Computed values

r2SCAN predicts that ordered Hf₀.₇₅Ti₀.₂₅C (Cmce) has a ρ of 10.41 g/cm^3, a mean distance to the closest neighbouring atom of 2.309 Å, a lattice parameter a of 6.425 Å, a lattice parameter b of 11.11 Å, a unit-cell parameter c of 5.646 Å and an average nearest-neighbor distance around Ti (CN = 6) of 2.310 Å.
r2SCAN+SOC gives N substituting for C (next to 6 Hf) in Hf2Ti3Al2C3 (R3m) (1 in 12) an electronic density of states near the Fermi level (within about 0.4 eV) of 0.309 states/eV per atom.
HSE06 gives NaLiMnBr₂Cl₂ (Pm) a bulk modulus B0 of 19 GPa.
PBEsol predicts that Y2NiAs2 (P63/mmc) has a ΔEf of -1.30 eV atom⁻¹.
r2SCAN gives the (110) surface of Ti2TaNi (P4/mmm) (4.2 Å film) a surface energy γ of 2.13 J/m2.
PBEsol predicts that Pd₆B (C2/c) has an electronic density of states near the Fermi level (within about 0.4 eV) of 0.996 states/eV per atom.
HSE06 gives a Sn substitutional on Mn (next to 3 F and 3 S) in LiMn₃S₄F₂ (P-3m1) (on 1 of 9 sublattice sites) an electronic density of states near the Fermi level (within about 0.4 eV) of 0.129 states/eV per atom, a spin polarization near EF of 99.97 %, a total spin moment per cell of 33 Bohr magnetons and a largest local spin magnetic moment μ_spin of 4.464 Bohr magnetons.
r2SCAN+D3(BJ)-ATM predicts that Ga₇AlSiAs₇ (P1) (two widely spaced dopants) (remark: doubtful: the cells may differ in a second way, such as a distortion that only some of them made, so their differences needn't come from the stated change) has an E_int of the pair (< 0 for attraction) of 0.171 eV.
mBEEF predicts that a (1 0 0)-oriented ordered Hf₀.₅Ti₀.₅Ni surface (P2₁/m) (film thickness 14.2 Å) (remark: doubtful: it includes the strain energy of another functional's geometry) has a surface energy γ of 1.77 J/m2.
LDA predicts that a neutral La-on-Cu antisite in LaCu4In (F-43m) (24-atom cell, from the pure elements) (remark: doubtful: it includes the strain energy of another functional's geometry) has an energy of formation of 1.80 eV.
HSE06 predicts that a P substitutional on Se (site 1 of 2) in Ba₂SiSSe₃ (P2₁/m) (with 8.33% phosphorus) has a lattice parameter a of 6.929 Å, a lattice parameter b of 7.056 Å, a unit-cell parameter c of 9.127 Å, an avg. dopant–NN distance of 2.232 Å and an atomic volume change ΔΩ/Ω0 of -0.992 %.
HISS+SOC gives a (11-20)-oriented Na₂SrO₂ surface (P-3m1) (film thickness 5.6 Å) a valence band maximum below the vacuum level of 4.59 eV.